Calculated properties

Compound; Space group; Theory; Result
Ba2CdZnSb2F2; P-4m2; r2SCAN+rVV10; energy separation between the two highest valence bands 0.00 eV
orthorhombic Ba3AgF7; Cmcm, #63; r2SCAN shifted to the HSE06 gap; "long-wavelength index of refraction 1.58; high-frequency dielectric constant 2.50; n(589 nm) 1.59; long-wavelength birefringence 0.018; birefringence at 589 nm 0.019; Vd 72"
monoclinic ordered Sc2Se2.5S0.5; C2/m, #12; DFT (r2SCAN); "Sc 3d partial density of states at the Fermi level per eV per Sc atom 0.052; Se 4p partial density of states at the Fermi level per eV per Se atom 0.031; S 3p partial density of states at the Fermi level per eV per S atom 0.002"
Sr12Pd6In; Im-3; DFT (r2SCAN); "average QTAIM atomic volume of Sr 26.3 Å³; average QTAIM atomic volume of Pd 40.2 Å³; average QTAIM atomic volume of In 77.1 Å³"
tetragonal AgTaF6 (silver hexafluorotantalate); P42/mcm, #132; DFT (r2SCAN); energy separation between the two highest valence bands 0.02 eV
ZrZn7; P4/mmm; DFT (r2SCAN); "elastic constant C11 175 GPa; elastic constant C12 44.2 GPa; elastic constant C13 82.9 GPa; elastic constant C33 126 GPa; elastic constant C44 38.4 GPa; elastic constant C66 26.1 GPa"
cubic ZrHg3; Pm-3m, #221; DFT (r2SCAN); "real part of the relative permittivity at 633 nm 0.38; optical dielectric constant (imaginary part, 633 nm) 25"
orthorhombic Ca5P4; Cmce, #64; r2SCAN with spin–orbit coupling; "spin splitting ΔEVB 0.00 meV; spin-splitting parameter α of the valence band 0.00 eV Å; conduction-band spin splitting 0.00 meV; k-linear conduction-band spin-splitting coefficient 0.00 eV Å"
Ba2Cu3MgF14; P-1; DFT (r2SCAN); net spin moment 0.00 Bohr magnetons per atom
monoclinic K3InCl6; P21/c, #14; r2SCAN+rVV10; "shear elastic modulus 9.9 GPa; Young modulus 25.7 GPa; Poisson coefficient 0.30; density ρ 2.68 g/cm^3; bulk modulus 21.5 GPa; elastic anisotropy (universal index) 0.18"
antifluorite rubidium sulphide; Fm-3m, #225; r2SCAN+rVV10; "average QTAIM atomic volume of Rb 30.6 Å³; average QTAIM atomic volume of S 45.5 Å³"
tetragonal WNi6Ag; P4/mmm, #123; DFT (r2SCAN); bulk resistivity times mean free path along the axis where the product is largest 47.2 ×10⁻¹⁶ Ω m²
monoclinic Bi2AlS4Br; C2/m, #12; r2SCAN with spin–orbit coupling; "spin splitting ΔEVB 0.00 meV; spin-splitting parameter α of the valence band 0.00 eV Å; conduction-band spin splitting 0.00 meV; k-linear conduction-band spin-splitting coefficient 0.00 eV Å"
orthorhombic La4PtSn3; Pmm2, #25; DFT (r2SCAN); "shear elastic modulus 24.8 GPa; Young modulus 65.6 GPa; Poisson coefficient 0.32; density ρ 7.49 g/cm^3; bulk modulus 61.0 GPa; elastic anisotropy (universal index) 0.85"
triclinic C3H10Cl2N2O4; P-1, #2; r2SCAN+rVV10; K0 17 GPa
Ti10ZnSb5; I422; DFT (r2SCAN); bulk resistivity times mean free path along the axis where the product is largest 37.9 ×10⁻¹⁶ Ω m²